DFT results

At the SevenNet-0 (machine-learned potential) level, Ba4Pd4Te3Se (space group Imm2) shows a bulk modulus of 54 GPa. At the HSE06 level, ZnO (space group F-43m) (+2.4% uniaxial strain along [001]) shows a lowest optical phonon at the zone centre (negative if imaginary) of 378.7 cm⁻¹. At the PBEsol level, Sr4Y3Sc5O16 (space group Pm) shows a mean electron effective mass of 0.82 electron masses. According to HSE06, TaAuCo (space group P63/mmc) has a lowest optical phonon at the zone centre (negative if imaginary) of -132.0 cm⁻¹. According to r²SCAN, Ba2AuAlO4 (space group P4/mmm) has a volume of 15.6 Å³ per atom. According to HSE06, Ba4SSe3 (space group P4/mmm) has a calculated smallest direct gap of 2.825 eV. At the PBEsol+D3(BJ) level, In4GeSb2S (space group I-42m) (remark: without LO-TO splitting) shows a highest zone-center phonon frequency of 229 cm⁻¹. At the HSE06 level, PdSi2 (space group Fm-3m) shows a density of states within about 0.2 eV of the Fermi level of 0.237 states/eV per atom and a mean Fermi velocity of 9.759 10⁵ m/s. According to HSE06, BaEuIr2Ge6 (space group Amm2) has a volume of 20.5 Å³ per atom. In experiments on Ag3Sn (Pmmn), the band gap is 0 eV (a metal, no gap). At the SCAN+rVV10 level, Ag3Sn (space group P63/mmc) shows a calculated band gap of 0.00 eV. According to r²SCAN+SOC, HfZrV10 (space group C2/m) (+0.8% biaxial strain in the (001) plane) has a density of states within about 0.4 eV of the Fermi level of 1.559 states/eV per atom. At the SevenNet-l3i5+D3(BJ) (machine-learned potential) level, Ag2CdSiSe4 (space group I-42m) (-1% uniaxial strain along [001]) shows a lowest optical phonon at the zone centre (negative if imaginary) of 19.25 cm⁻¹. At the PBEsol level, Nb4Ti3Mo2 (space group P-3m1) shows an elastic constant C33 of 217.9 GPa, an elastic constant C44 of 47.04 GPa, a Poisson's ratio (Hill average) of 0.396, a longitudinal speed of sound in a polycrystal of 5.361 km/s, a transverse speed of sound in a polycrystal of 2.224 km/s and an elastic Debye temperature of 294.1 K. According to r²SCAN, MnNi2Al (space group Fm-3m) (remark: without LO-TO splitting) has a highest zone-center phonon frequency of 321 cm⁻¹. At the PBEsol level, Li2InGaTe4 (space group I-4) shows a mean electron effective mass of 0.21 electron masses. Experiment gives unstrained Ga2O3 (β, C2/m) a thermal conductivity of 21 W/(m K). At the PET-MAD-S 1.6 (machine-learned potential) level, beta-Ga2O3 (space group C2/m) (+2% uniaxial strain along [010]) shows a mean lattice thermal conductivity at 300 K of 14.22 W/(m K) and a mean lattice thermal conductivity at 300 K with a single isotope of each element of 14.34 W/(m K).